Simulation summary

Crystal	System	Functional	Remark	¹¹⁵In quadrupolar coupling constant C_Q [MHz]
amorphous oxide with a metal composition of In:Ga:Zn = 3:2:1	In atom (bonded to 5 O at 2.06 to 2.23 Å), defect-free quenched configuration #7	HSE06 on r2SCAN geometries	such values missed their lab check, which had only other elements; a learned potential made the glass	-121